DFT results

At the PBEsol+D3 level, SrLaAuSTe2 in Cmcm, no. 63 shows a directionally averaged hole effective mass (harmonic mean) of 0.289 mₑ.
According to DFT (PBEsol), BaZrRhAl in F-43m, no. 216 (remark: doubtful: the cell is unstable against strain in DFT) has a C11 of 113.4 GPa, a C12 of 81.76 GPa and a C44 of -15.43 GPa.
According to DFT-LDA, AgHg2BSe4 in Pmn21 (remark: doubtful: it includes the strain energy of another functional's geometry) has a ΔH_f of -0.10 eV per atom.
According to r2SCAN meta-GGA, C3Ge2Si in Imm2 has a lowest zone-centre optic mode frequency (negative when imaginary) of 187.4 cm^-1, an average lattice thermal conductivity at 300 K of 125.4 W m⁻¹ K⁻¹ and a κ_l,avg (300 K, no isotope scattering) of 159.1 W m⁻¹ K⁻¹.
According to optB88-vdW, ZrAuAg2 in I-4m2 has an average DOS within approximately ±0.2 eV of the Fermi level of 0.684 states/eV per atom and an avg. Fermi velocity v_F of 4.041 10⁵ m/s.
According to WC, CsKPtH2 in R3m, no. 160 (cell parameters taken from CsRbPtH2) has a calculated energy band gap of 2.56 eV.
At the HISS level, Zr3Ti2Ag in P4/mmm, no. 123 shows an average DOS within approximately ±0.4 eV of the Fermi level of 0.766 states/eV per atom.
At the r²SCAN+D3(BJ) level, AlTe in R3m, no. 160 (at 6 gigapascals) shows a lattice parameter a of 3.932 Å, a unit-cell edge length c of 24.11 Å, a mass per unit volume of 4.769 g cm⁻³, an average distance from each atom to its closest neighbor of 2.547 Å, a min. Al–1NN distance of 2.487 Å and a maximum distance from Al to its first-shell neighbors of 2.609 Å.
At the DFT (PBEsol) level, 4H-Ge in P63/mmc (+1.2% biaxial strain in the (11-20) plane) shows a total energy per atom referenced to zero strain of 3.158 meV per atom and a direction-averaged in-plane stress σ_ip (positive for tension) of 1.802 GPa.
At the TM level, D022 VAl3 (ε_[100] = -0.8%, uniaxial) shows a cell volume per atom of 14.3 Å3/atom.
At the optB88-vdW level, Ag2HgGeS2Te2 in C2, no. 5 (remark: doubtful: the gap is so narrow that the bands may be crossed or inverted) shows a calculated E_g^dir of 0.147 eV.
According to rVV10, CrAlS3 in Cmc21, no. 36 has a calculated energy band gap of 1.06 eV.